Computed values

Crystal, Case, Method, Remark, Energy barrier measured from the isolated adsorbed reactants [eV]
reaction Ir(EtCp)(cod)* + H* → Ir(cod)* + EtCpH* on Si-terminated IrSi(011) (axes b < a < c), "EtCpH: 1-ethylcyclopentadiene, cod: 1,5-cyclooctadiene", rev-vdW-DF2, "this method missed its lab check; the path may rise further; the barrier may be far too high, as the path may not begin at the reactant's lowest pose; only an estimate, as no saddle converged", 1.89